DFT results

Crystal  Space group  Case  Method  Result
stannite Cu2HgSnSe4  I-42m  +4.5% shear strain between [001] and [110]  GAM  energy relative to the unstrained cell 4.495 meV/atom; shear stress 1.166 GPa
Cd3Hg2S5  R3m, #160  [0001] axis strained uniaxially by -2%  MS0  energy relative to the unstrained cell 2.379 meV/atom; uniaxial stress, positive in tension -1.285 GPa
trilithium niobate (Li3NbO4)  I4/mmm, #139  (110) plane strained biaxially by -1.5%  LDA  energy relative to the unstrained cell 3.797 meV/atom; mean in-plane stress, positive in tension -4.169 GPa
RbYS2  P63/mmc, #194  (10-10) plane strained biaxially by +0.75%  r2SCAN-L  energy relative to the unstrained cell 0.715 meV/atom; mean in-plane stress, positive in tension 0.701 GPa
GaAl3N2P2  Pm, #6  [001] axis strained uniaxially by +1.5%  LDA  energy relative to the unstrained cell 1.683 meV/atom; uniaxial stress, positive in tension 2.573 GPa
Ac2YTl3Te6  C2/m  +1% biaxial strain in the (010) plane  PBEsol  energy relative to the unstrained cell 1.342 meV/atom; mean in-plane stress, positive in tension 0.579 GPa
Cd4SnGeO8  C2/m, #12  (010) biaxial strain, ε_∥ = +1.5%, ε_⊥ = 0  r2SCAN+D3(BJ)  energy relative to the unstrained cell 6.093 meV/atom; mean in-plane stress, positive in tension 4.787 GPa
NiAs-type MgTe  P63/mmc  +3% biaxial strain in the (11-20) plane, other dimensions held  LDA  energy relative to the unstrained cell 16.35 meV/atom; mean in-plane stress, positive in tension 3.188 GPa
CaMg3Se4  Cm, #8  [010] axis strained uniaxially by -2.4%  r2SCAN  energy relative to the unstrained cell 2.090 meV/atom; uniaxial stress, positive in tension -1.002 GPa
B2PAs  I-42d, #122  [110] axis strained uniaxially by -3%  GFN1-xTB (tight binding)  energy relative to the unstrained cell 12.03 meV/atom; uniaxial stress, positive in tension -10.54 GPa
cubic BaFeO3  -  (111) plane strained biaxially by -1.2%  PET-OMat-S (machine-learned potential)  energy relative to the unstrained cell 3.268 meV/atom; mean in-plane stress, positive in tension -3.425 GPa
Ga2BP3  P3m1, #156  [0001] axis strained uniaxially by +2.4%  PET-OMat-S (machine-learned potential)  energy relative to the unstrained cell 6.081 meV/atom; uniaxial stress, positive in tension 4.578 GPa
La4S2TeSeH4  C2/m  +0.8% biaxial strain in the (001) plane  mBEEF  energy relative to the unstrained cell 0.964 meV/atom; mean in-plane stress, positive in tension 1.167 GPa
HfTi2SiC4  P3m1, #156  (0001) plane strained biaxially by +0.8%  r2SCAN+D3(BJ)-ATM  energy relative to the unstrained cell 1.330 meV/atom; mean in-plane stress, positive in tension 2.049 GPa
Cu2ZnZrSe4  I-42m, #121  +4.5% shear deformation between [001] and [100]  LDA  energy relative to the unstrained cell 1.642 meV/atom; shear stress 0.572 GPa
MgHg4STe4  Imm2, #44  [001] axis strained uniaxially by -1%  PBEsol+D3  energy relative to the unstrained cell 0.115 meV/atom; uniaxial stress, positive in tension -0.153 GPa
2H-carborundum  P63mc, #186  +1.2% shear deformation between [11-20] and [1-100]  r2SCAN  energy relative to the unstrained cell 0.994 meV/atom; shear stress 2.577 GPa
thortveitite-type scandium digermanate  -  (100) plane strained biaxially by +1.5%  rigid-ion Morse (force field)  energy relative to the unstrained cell 4.554 meV/atom; mean in-plane stress, positive in tension 3.831 GPa
MnNi5  Cmmm, #65  +3.38% shear deformation between [100] and [010]  MACE-MPA-0 (machine-learned potential)  energy relative to the unstrained cell 4.891 meV/atom; shear stress 4.123 GPa
MgZnO2  Cmmm, #65  (001) plane strained biaxially by +1%  r2SCAN  energy relative to the unstrained cell 1.065 meV/atom; mean in-plane stress, positive in tension 1.477 GPa
bismuth oxyselenide (Bi2O2Se)  I4/mmm, #139  +3.6% shear deformation between [100] and [001]  r2SCAN  energy relative to the unstrained cell 0.764 meV/atom; shear stress 0.405 GPa
CrMn2Ga  Fm-3m  -1.2% biaxial strain in the (001) plane  PET-OMat-S (machine-learned potential)  energy relative to the unstrained cell 2.492 meV/atom; mean in-plane stress, positive in tension -2.711 GPa
InGaBP3  P63mc, #186  (0001) plane strained biaxially by -2%  PBEsol  energy relative to the unstrained cell 7.983 meV/atom; mean in-plane stress, positive in tension -3.496 GPa
BSiPN4  R3, #146  (10-10) plane strained biaxially by +3%  r2SCAN+D4  energy relative to the unstrained cell 30.84 meV/atom; mean in-plane stress, positive in tension 13.66 GPa
Fr2LuAgBr6  Fm-3m, #225  [110] axis strained uniaxially by +1.5%  PBEsol  energy relative to the unstrained cell 0.584 meV/atom; uniaxial stress, positive in tension 0.369 GPa
Cs2Ga2BrCl5  P1, #1  (001) plane strained biaxially by +2%  PBEsol  energy relative to the unstrained cell 1.579 meV/atom; mean in-plane stress, positive in tension 0.340 GPa
BaCa3S4  Cmmm, #65  +1.5% shear deformation between [001] and [100]  PBEsol  energy relative to the unstrained cell 0.894 meV/atom; shear stress 0.772 GPa
LuScAu2O6  P2/m, #10  (100) plane strained biaxially by +4.5%  LDA  energy relative to the unstrained cell 53.51 meV/atom; mean in-plane stress, positive in tension 14.11 GPa
MgCd3SeTe3  P3m1  +1.5% uniaxial strain along [11-20]  r2SCAN  energy relative to the unstrained cell 0.884 meV/atom; uniaxial stress, positive in tension 0.564 GPa
Zr4AgGa  I422, #97  [100] axis strained uniaxially by -1.6%  MACE-MPA-0 (machine-learned potential)  energy relative to the unstrained cell 0.430 meV/atom; uniaxial stress, positive in tension -0.402 GPa
zinc telluride (ZnTe)  P6422, #181  [0001] axis strained uniaxially by +1.5%  PET-MAD-S 1.6 (machine-learned potential)  energy relative to the unstrained cell 1.309 meV/atom; uniaxial stress, positive in tension 1.100 GPa
SrO2  Cmcm  +2% biaxial strain in the (001) plane  OFR2  energy relative to the unstrained cell 5.040 meV/atom; mean in-plane stress, positive in tension 2.397 GPa